crystal  symmetry  method  net magnetization [μ_B/atom]
TaPd$_2$Cu  I4/mmm, tetragonal  r2SCAN  0.00